Compound; Symmetry; Case; Method; Remark; Result
InGaN2; R3m; (11-20) face, 6.8 Å film; MACE-MPA-0+D3(BJ) (machine-learned potential); -; surface energy per unit area 1.53 J/m²
Bi3SbTe6; -; neutral Sb-on-Bi antisite (site 3 of 3) in a sheet, 20-atom cell; DFT-PBEsol; doubtful; electron affinity χ 4.60 eV
Ca2ScVO6; I4/m; -; CHGNet 0.3.0 (machine-learned potential); -; cell volume per atom 11.8 Å³ per atom
magnesium sulfide; P63mc; (10-10) face, 10.5 Å film; DFT-r2SCAN; doubtful: it includes the strain energy of another functional's geometry; surface energy per unit area 0.98 J/m²